Relaxed structures from a DFT study of the reaction RuCl2(CO)3* → RuCl2(CO)2* + CO* on Ru(0001) precovered with 7.9 NH per nm²

They can include metastable forms and reference structures, such as a clean host or a free molecule. Learned potentials proposed many of the starting structures, and made any amorphous part.

A slab (H8N8Ru64), relaxed in rev-vdW-DF2 with the first 32 atoms held:
80
Lattice="10.8425 0 0 -5.4212 9.3898 0 0 0 25" pbc="T T F"
Ru 0 1.565 6
Ru 2.711 1.565 6
Ru 5.421 1.565 6
Ru 8.132 1.565 6
Ru -1.355 3.912 6
Ru 1.355 3.912 6
Ru 4.066 3.912 6
Ru 6.777 3.912 6
Ru -2.711 6.26 6
Ru 0 6.26 6
Ru 2.711 6.26 6
Ru 5.421 6.26 6
Ru -4.066 8.607 6
Ru -1.355 8.607 6
Ru 1.355 8.607 6
Ru 4.066 8.607 6
Ru 1.355 0.783 8.138
Ru 4.066 0.783 8.138
Ru 6.777 0.783 8.138
Ru 9.487 0.783 8.138
Ru 0 3.13 8.138
Ru 2.711 3.13 8.138
Ru 5.421 3.13 8.138
Ru 8.132 3.13 8.138
Ru -1.355 5.477 8.138
Ru 1.355 5.477 8.138
Ru 4.066 5.477 8.138
Ru 6.777 5.477 8.138
Ru -2.711 7.825 8.138
Ru 0 7.825 8.138
Ru 2.711 7.825 8.138
Ru 5.421 7.825 8.138
Ru 1.364 3.914 10.249
Ru 0.007 6.263 10.25
Ru -4.079 8.598 10.243
Ru -0.008 1.575 10.281
Ru 2.718 1.554 10.251
Ru 5.407 1.56 10.253
Ru 8.13 1.567 10.264
Ru -1.36 3.912 10.27
Ru 4.067 3.909 10.288
Ru 6.776 3.906 10.261
Ru -2.708 6.257 10.277
Ru 2.708 6.26 10.266
Ru 5.428 6.261 10.259
Ru -1.36 8.615 10.255
Ru 1.344 8.614 10.294
Ru 4.071 8.609 10.261
Ru 4.065 5.507 12.318
Ru 2.732 7.81 12.317
Ru 5.43 7.827 12.323
Ru 1.272 0.739 12.379
Ru 9.556 0.714 12.394
Ru 2.723 3.134 12.431
Ru 6.756 5.556 12.387
Ru -2.797 7.772 12.384
Ru 0.016 7.826 12.435
Ru 6.782 0.744 12.456
Ru 4.059 0.778 12.515
Ru 0.005 3.124 12.464
Ru 8.136 3.132 12.549
Ru 5.39 3.155 12.457
Ru -1.363 5.486 12.468
Ru 1.428 5.515 12.459
N 2.591 1.536 13.64
N -1.439 8.511 13.634
N 8.222 1.409 13.668
N 5.44 1.573 13.698
N -1.33 3.925 13.713
N 1.435 3.943 13.666
N 6.688 4.061 13.673
N 0.069 6.303 13.667
H 8.226 1.405 14.695
H 2.598 1.562 14.667
H 5.452 1.58 14.727
H -1.307 3.936 14.741
H 1.431 3.934 14.692
H 6.686 4.066 14.7
H 0.059 6.296 14.693
H -1.416 8.502 14.66
